Computed values

| compound | case | theory | DOS near E_F (about ±0.4 eV) [states/eV per atom] |
|---|---|---|---|
| L12 scandium trialuminide | neutral Sc on the Al site (Sc_{Al}), 32 atoms/cell | GGA-PBEsol | 0.385 |